{"compound": "Co(tmeda)Cl2 plus Zn(C2H5)2 thermal ALD route to Co on Co(0001), precursor dosed first", "system": "doses: 10 Pa for 2 s then 100 Pa for 10 s, with 5 s purges, tmeda: tetramethylethylenediamine", "method": "a mean-field microkinetic model on RPBE//rev-vdW-DF2 (worse than guessing on published processes)", "remark": "this model missed its lab check; the model has no sink for the precursor's carbon, so any that stays limits growth; saturation is unsure, as dense layers rebuild the surface; no growth of Co, with solid C favoured; that may be false, as this functional puts deposition too far uphill", "net Co atom uptake per ALD cycle at 100 °C [atoms/nm²]": 0.00, "net Co atom uptake per ALD cycle at 200 °C [atoms/nm²]": 0.025, "net Co atom uptake per ALD cycle at 300 °C [atoms/nm²]": 0.029, "net Co atom uptake per ALD cycle at 400 °C [atoms/nm²]": 0.068}
{"compound": "thermal ALD, film: CoSi2, starting surface: CoSi2(110), mixed Co/Si termination, pulse sequence: CoCl2, SiH3CH3", "system": "doses: 10 Pa for 2 s then 100 Pa for 10 s, with 5 s purges", "method": "a mean-field microkinetic model on rev-vdW-DF2 (worse than guessing on published processes)", "remark": "this model missed its lab check; growth may be false or begin too cold, as the functionals may put it too far downhill; growth from the precursor alone may be false; some by-products' volatility is assumed; saturation is unsure, as dense layers rebuild the surface; self-limited growth, off the film's composition, with solid C favoured", "net Co atom uptake per ALD cycle at 300 °C [atoms/nm²]": 11, "net Si atom uptake per ALD cycle at 300 °C [atoms/nm²]": 0.059}